trigonal NaSc(SO4)2 in P3, trigonal by r²SCAN+rVV10 -> calculated minimum direct band gap 5.21 eV
BeP2O6 in P43212 by HSE06 -> calculated minimum direct band gap 7.98 eV
Cu2GaRhO4 in R-3m by r2SCAN -> calculated minimum direct band gap 1.91 eV
tetragonal Li2(BH4)Cl in I41/a, tetragonal by HSE06 -> calculated minimum direct band gap 7.83 eV
hexagonal BeF2 in P63mc, hexagonal by r²SCAN+rVV10 -> calculated minimum direct band gap 9.15 eV
tetragonal ordered Cs0.6Na0.4H in I4/mmm, tetragonal by HSE06 -> calculated minimum direct band gap 3.71 eV
K2HgO2 in I4/mmm by HSE06 -> calculated minimum direct band gap 3.69 eV
tetragonal Bi2ZnO6 in P42/mnm, tetragonal by HSE06 -> calculated minimum direct band gap 0.60 eV, calculated band-gap energy (incl. SOC) 0.55 eV; vs experiment: band gap 1.8 eV (approximate, n-type conducting), optical gap 1.7 eV (diffuse reflectance)
monoclinic BaLaCuS3 in P21/m, monoclinic by HSE06 -> calculated minimum direct band gap 1.76 eV
triclinic TaNbO3Cl4 in P1, triclinic by HSE06 -> calculated minimum direct band gap 3.87 eV
cubic CsLi2YF6 in Fm-3m, cubic by HSE06 -> calculated minimum direct band gap 5.31 eV, mass density 4.89 g/cm^3, decomposition energy (negative if stable) 459 meV atom⁻¹
Cs2Te in Pnma by HSE06 -> calculated minimum direct band gap 2.56 eV; vs experiment: band gap 3.3 eV
monoclinic SrB2O4 in C2/c, monoclinic by r2SCAN -> calculated minimum direct band gap 5.73 eV
monoclinic K2ZrS3 in C2/c, monoclinic by HSE06 -> calculated minimum direct band gap 2.59 eV
beta-HfNBr by HSE06 -> calculated minimum direct band gap 3.49 eV
rhombohedral NaYTe2 in R-3m, rhombohedral by HSE06 -> calculated minimum direct band gap 2.98 eV, mass density 4.81 g/cm^3, decomposition energy (negative if stable) -96 meV atom⁻¹